compound  space group  system  functional  remark  surface energy [J/m²]
D0a NbPt3(102) surface  -  -  r²SCAN  -  2.2
Rb3InO3(100) surface  P2_1/c, #14  -  r²SCAN  -  0.3
Zn2Si2SbP3(201) surface  C2, #5  -  r²SCAN  -  0.8
U2Al(20-21) surface  P6/mmm, #191  -  r²SCAN  -  1.4
HgAsO3(10-11) surface  P-31m, #162  -  r²SCAN  -  0.5
β-Mn-type Mo3Al2C(310) surface  -  -  r²SCAN  -  2.4
Ir2Si(013) surface  Pnma, #62  -  r²SCAN  -  2.1
GaTi3N4(100) surface  Pm-3m, #221  -  r2SCAN+rVV10  -  1.4
CaCu3Se3(11-23) surface  R-3, #148  -  r²SCAN  -  0.3
paratellurite (tellurium dioxide)  -  (101)-oriented surface  r2SCAN+U+rVV10  -  0.5
ZnInAsSe(11-20) surface  R3m, #160  -  r²SCAN  -  0.5
alpha-tetraarsenic tetrasulfide(10-2) surface  -  -  r2SCAN+rVV10  -  0.2
ZrVSn(112) surface  I4/mmm, #139  -  r²SCAN  -  1.5
LiMgPdSb  F-43m  (311) surface  r2SCAN+rVV10  perhaps lowered by a distortion  0.8
BaCdAsF(201) surface  P4/nmm, #129  -  r2SCAN+rVV10  -  0.8
A15 Cr3Ir(211) surface  -  -  r²SCAN  -  2.4